Computed values

Formula; System; Theory; Remark; Result
β-Si3N4(0001) with 6.0 NH2 and 6.0 NH per nm²; etch step (*N)2(*NH)Si(OCH3) + HF(g) → (*N)2SiF(OCH3)···*NH2 (HF adding across the Si-N back bond (to *NH)), 1.50 nm² cell; HSE06-D3(BJ)//r2SCAN+rVV10 with a ωB97M-V cluster correction; r2SCAN+rVV10 missed its lab check on barriers; "E(TS) − E(adsorbed reactants) 1.47 eV; transition-state energy minus the sum of the isolated reactant energies 0.75 eV; reverse barrier 0.31 eV"
Si(100)-(2×1):H with one H on each dimer atom; "etch step (*O)(*Si)(*SiH)SiH + HCl(g) → (*O)(*Si)SiHCl + *SiH2 (HCl breaking the Si-Si dimer bond; O inserted in one of its back bonds), 1.18 nm² cell"; rev-vdW-DF2//r2SCAN+rVV10; r2SCAN+rVV10 missed its lab check on barriers; "forward activation barrier starting from the adsorbed reactant 1.44 eV; relative energy of the transition state, with the separated reactants as zero 1.14 eV; reverse barrier 2.32 eV"